Calculated properties

KAg2MnCl8 in P-1 / r²SCAN+U+rVV10 / Cl 3p PDOS per atom integrated over occupied states 5.5 / occupied Cl 3p band centre relative to the VBM -2.34 eV
Ni<sub>5</sub>Te<sub>4</sub> in I4/m / DFT-HSE06 / calculated band gap 0.00 eV
Ag<sub>2</sub>NiSr<sub>8</sub> in C2/m / r²SCAN+rVV10 / μ<sub>0M</sub> 0.002 T / spin polarisation at the Fermi level -23 %
ScNi3Al2 in P6/mmm / DFT-r2SCAN / CIELAB lightness L* 77 / a* value -1 / b* 12 / CIELAB chroma C* 12
CdF<sub>4</sub>Pb in P4/mmm / DFT-r2SCAN / E<sub>form</sub> -2.50 eV per atom
Co<sub>5</sub>FeGa<sub>6</sub> in Immm / DFT-r2SCAN / calculated band gap 0.00 eV
calcium magnesium oxide in Pmmn / r²SCAN shifted to the HSE06 gap / long-wavelength limit of the optical refractive index n<sub>∞</sub> 1.79 / clamped-ion dielectric permittivity ε(∞) 3.21 / index of refraction at 589 nm 1.81 / Δn(λ → ∞) 0.016 / birefringence Δn at 589 nm 0.017 / V-number 48
AlFe<sub>2</sub>Zr in Fm-3m / DFT-r2SCAN / density of electronic states at ε<sub>F</sub> 0.98 per eV per atom
Ca<sub>5</sub>Pd<sub>6</sub>Sr in Immm / DFT-r2SCAN / ρλ along the worst axis 20.8 ×10⁻¹⁶ Ω m²
Co<sub>2</sub>Ge<sub>2</sub>Zr in I4/mmm / DFT-r2SCAN / zirconium electric field gradient (V<sub>zz</sub>) -1.97 ×10²¹ V/m² / EFG asymmetry (Zr) 0.93 / magnitude of C<sub>Q</sub>(Zr) 8.37 MHz / highest pure quadrupole resonance frequency of zirconium 2.24 MHz / cobalt electric field gradient (V<sub>zz</sub>) -1.65 ×10²¹ V/m² / EFG asymmetry (Co) 0.01
NaO<sub>8</sub>Se<sub>2</sub>Tm in P-1 / DFT-r2SCAN (remark: 4f levels left out) / E<sub>hull</sub> 0.0 meV atom⁻¹ / mass density 5.09 g/cm³
Nb<sub>6</sub>Ta<sub>2</sub>W in P-1 / DFT-r2SCAN / free-carrier plasma frequency 6.55 eV / RMS Fermi velocity 4.98 ×10⁵ m/s / product of electrical resistivity ρ and carrier mean free path λ 6.29 ×10⁻¹⁶ Ω m² / minimum plasma frequency 6.29 eV / maximum Drude plasma frequency 6.75 eV / resistivity–mean free path product along the best axis 6.00 ×10⁻¹⁶ Ω m²
Ba2SmMoO6 in P-1 / r²SCAN+U / mean atoms-in-molecules (AIM) basin volume for Ba 23.1 Å³ / mean atoms-in-molecules (AIM) basin volume for Sm 14.7 Å³ / mean atoms-in-molecules (AIM) basin volume for Mo 9.2 Å³ / mean atoms-in-molecules (AIM) basin volume for O 13.9 Å³
AuLaZn<sub>2</sub> in F-43m / DFT-r2SCAN / optical reflectivity R at 450 nm 42 % / optical reflectivity R at 550 nm 65 % / optical reflectivity R at 633 nm 73 % / optical reflectivity R at 650 nm 74 %
pyrophosphoryl fluoride in Pcca / r²SCAN+rVV10 / mean atoms-in-molecules (AIM) basin volume for P 2.8 Å³ / mean atoms-in-molecules (AIM) basin volume for O 16.5 Å³ / mean atoms-in-molecules (AIM) basin volume for F 15.4 Å³
Cl<sub>8</sub>Hg<sub>2</sub>NaTl in P-1 / r²SCAN+rVV10 / valence-band separation E<sub>v1</sub> − E<sub>v2</sub> 0.01 eV